DFT results

[r2SCAN+rVV10] Pd3VTe4 (R3m): mean Bader effective charge QB of Pd = -0.26 e, mean Bader effective charge QB of V = 1.15 e, mean Bader effective charge QB of Te = -0.09 e
[r2SCAN meta-GGA] Ba2RhIrIn4 (Amm2): mean Bader effective charge QB of Ba = 1.20 e, mean Bader effective charge QB of Rh = -1.10 e, mean Bader effective charge QB of Ir = -1.42 e, mean Bader effective charge QB of In = 0.03 e
[r2SCAN+rVV10] (H3O)2C2O2N8 (C2/m): mean Bader effective charge QB of C = 1.07 e, mean Bader effective charge QB of H = 0.68 e, mean Bader effective charge QB of O = -0.97 e, mean Bader effective charge QB of N = -0.29 e
[r2SCAN meta-GGA] transjordanite (Ni2P): mean Bader effective charge QB of Ni = 0.23 e, mean Bader effective charge QB of P = -0.46 e
[r2SCAN meta-GGA] Y4O4Te3 (Amm2): mean Bader effective charge QB of Y = 2.13 e, mean Bader effective charge QB of O = -1.45 e, mean Bader effective charge QB of Te = -0.90 e
[r2SCAN+U] Pb8Ti8O23 (Pm): mean Bader effective charge QB of Pb = 1.37 e, mean Bader effective charge QB of Ti = 2.25 e, mean Bader effective charge QB of O = -1.26 e
[r2SCAN meta-GGA] CsTl(SO4)2 (P-3): mean Bader effective charge QB of Cs = 0.93 e, mean Bader effective charge QB of Tl = 1.88 e, mean Bader effective charge QB of S = 4.07 e, mean Bader effective charge QB of O = -1.37 e
[r2SCAN meta-GGA] NaLiScF5 (C2/c): mean Bader effective charge QB of Na = 0.92 e, mean Bader effective charge QB of Li = 0.91 e, mean Bader effective charge QB of Sc = 2.25 e, mean Bader effective charge QB of F = -0.82 e
[r2SCAN meta-GGA] MgAu6Ge (P4/mmm): mean Bader effective charge QB of Mg = 1.66 e, mean Bader effective charge QB of Au = -0.35 e, mean Bader effective charge QB of Ge = 0.42 e
[r2SCAN+U] Sr4GaMoO8 (Cmmm): mean Bader effective charge QB of Sr = 1.59 e, mean Bader effective charge QB of Ga = 2.00 e, mean Bader effective charge QB of Mo = 2.61 e, mean Bader effective charge QB of O = -1.37 e
[r2SCAN meta-GGA] YCoNi2 (R-3m): mean Bader effective charge QB of Y = 1.57 e, mean Bader effective charge QB of Co = -0.33 e, mean Bader effective charge QB of Ni = -0.62 e
[r2SCAN meta-GGA] CsAg(NO3)2 (C2/m): mean Bader effective charge QB of Cs = 0.93 e, mean Bader effective charge QB of Ag = 0.74 e, mean Bader effective charge QB of N = 0.89 e, mean Bader effective charge QB of O = -0.57 e
[r2SCAN meta-GGA] Zn3GaAl (C2/m): mean Bader effective charge QB of Zn = -0.15 e, mean Bader effective charge QB of Ga = -0.05 e, mean Bader effective charge QB of Al = 0.51 e
[r2SCAN meta-GGA] Y6Fe2Au (Immm): mean Bader effective charge QB of Y = 1.08 e, mean Bader effective charge QB of Fe = -1.86 e, mean Bader effective charge QB of Au = -2.74 e
[r2SCAN+rVV10] Cs3PSe4 (Pnma): mean Bader effective charge QB of Cs = 0.79 e, mean Bader effective charge QB of P = 0.57 e, mean Bader effective charge QB of Se = -0.74 e
[r2SCAN meta-GGA] KPuP2S7 (P21/c): mean Bader effective charge QB of K = 0.86 e, mean Bader effective charge QB of Pu = 1.88 e, mean Bader effective charge QB of P = 1.64 e, mean Bader effective charge QB of S = -0.86 e
[r2SCAN+rVV10] Sr4Pt (Cmce): mean Bader effective charge QB of Sr = 0.68 e, mean Bader effective charge QB of Pt = -2.73 e
[r2SCAN meta-GGA] Ag2MnGeS4 (Pna21): mean Bader effective charge QB of Ag = 0.45 e, mean Bader effective charge QB of Mn = 1.24 e, mean Bader effective charge QB of Ge = 1.43 e, mean Bader effective charge QB of S = -0.89 e
[r2SCAN+rVV10] C16H20CoMo6N6O22 (P-1): mean Bader effective charge QB of Co = 1.50 e, mean Bader effective charge QB of Mo = 2.78 e, mean Bader effective charge QB of C = 0.25 e, mean Bader effective charge QB of O = -1.03 e, mean Bader effective charge QB of N = -0.97 e, mean Bader effective charge QB of H = 0.31 e
[r2SCAN meta-GGA] LaSn (Cmcm): mean Bader effective charge QB of La = 1.29 e, mean Bader effective charge QB of Sn = -1.29 e
[r2SCAN meta-GGA] MnRhTiSe4 (Cm): mean Bader effective charge QB of Mn = 1.14 e, mean Bader effective charge QB of Rh = 0.24 e, mean Bader effective charge QB of Ti = 1.64 e, mean Bader effective charge QB of Se = -0.75 e
[r2SCAN meta-GGA] BaNi3Si2 (C2/m): mean Bader effective charge QB of Ba = 1.20 e, mean Bader effective charge QB of Ni = -0.41 e, mean Bader effective charge QB of Si = 0.01 e
[r2SCAN meta-GGA] Sr2Pd12Ge7 (P-6): mean Bader effective charge QB of Sr = 1.38 e, mean Bader effective charge QB of Pd = -0.35 e, mean Bader effective charge QB of Ge = 0.21 e
[r2SCAN+rVV10] Bi3Te2S (P-3m1): mean Bader effective charge QB of Bi = 0.64 e, mean Bader effective charge QB of Te = -0.46 e, mean Bader effective charge QB of S = -1.00 e